Calculated properties

When Mn7WO12 [Im-3] is calculated with r2SCAN meta-GGA, the magnetization M is 1.55 Bohr magnetons per atom.
When Ca2CrO4 [Pnma] is calculated with r2SCAN+U (remark: the magnetic order is undecided), the magnetization M is 0.00 Bohr magnetons per atom.
We ran r2SCAN+rVV10 on SrAu₂S₂ [#141] and found that its magnetization M is 0.00 Bohr magnetons per atom.
When SrBiF₆ [#67] is calculated with r2SCAN meta-GGA, the magnetization M is 0.00 Bohr magnetons per atom.
When ScVH₄ [#194] is calculated with r2SCAN meta-GGA, the magnetization M is 0.16 Bohr magnetons per atom.
When Nb₃Co₄B₇ [#63] is calculated with r2SCAN meta-GGA (remark: the magnetic order is undecided), the magnetization M is 0.09 Bohr magnetons per atom.
When PbBrCl [Pnma] is calculated with HSEsol, the magnetization M is 0.00 Bohr magnetons per atom.
When MnICl [C2/m] is calculated with r2SCAN+U, the magnetization M is 0.00 Bohr magnetons per atom.
When Li4YbAs2 [R-3m] is calculated with r2SCAN meta-GGA (remark: the magnetic order is undecided), the magnetization M is 0.01 Bohr magnetons per atom.
We ran r2SCAN+D4 on Sb₂Te₃ [#129] and found that its magnetization M is 0.00 Bohr magnetons per atom.
We ran r2SCAN meta-GGA on LiLuGeO₄ [#63] and found that its magnetization M is 0.00 Bohr magnetons per atom.
We ran r2SCAN meta-GGA on CuF3 [Fd-3m] and found that its magnetization M is 0.00 Bohr magnetons per atom.